Computed values

According to B3LYP-D4/C-PCM with no outer waters, Fe(HS)(H2O)5²⁺ (aq) (octahedral, sextet; ligand, in any protonation state: sulfide) has a bond length from Fe to HS of 2.297 Å, a shortest bond length from Fe to water of 2.087 Å and a longest bond length from Fe to water of 2.182 Å.

At the LAK on r2SCAN geometries level, Ta-doped SnO2 (P42/mnm, 6.25% of Sn sites substituted, 1.7×10²¹ cm⁻³) (without spin-orbit coupling, periodic arrangement of neutral dopant atoms, undoped bulk r2SCAN cell dimensions) (remark: not checked against measurements; dopant states pin the Fermi level, so the carrier count is an estimate) shows a shift of the valence band edge on doping (aligned at the host's cores) of -0.057 eV, a spectral weight kept by the valence band edge of 99 %, a share of the valence band edge on Ta of 0.0 %, a shift of the conduction band edge on doping (aligned at the host's cores) of 0.111 eV, a spectral weight kept by the conduction band edge of 95 % and a share of the conduction band edge on Ta of 1.9 %.

According to DFT (r2SCAN), an O atom (neighbours Zn at 1.96 Å (which has 4 O), Zn at 1.99 Å (5 O), Zn at 2.07 Å (4 O), In at 2.18 Å (5 O)) in amorphous multicomponent oxide with In, Ga and Zn cations in a mole ratio of 5:1:6 (melt-quench model no. 4, without defects) (remark: not checked against measurements; a learned potential made the glass) has an initial-state O 1s binding-energy shift (relative to its element's mean in the defect-free film) of -0.02 eV.

At the r2SCAN+rVV10 level, the reaction Hf(OiPr)4 → C12H27HfO4* + H* (by C-H scission; Hf(OiPr)4 = tetraisopropoxohafnium) at a full inhibitor layer of (dimethylamino)trimethylsilane (bound by SiMe3(NMe2) → SiC5H14N* + ½ H2; 1.9 per nm²) on clean Ru(0001) (1.57 nm² periodic slab model) (remark: an unconfirmed saddle; the inhibitors move aside, over an unknown barrier) shows a Bader charge of the reacting C atom at the transition state of -0.17 e and a Bader charge of the reacting H atom at the transition state of -0.04 e.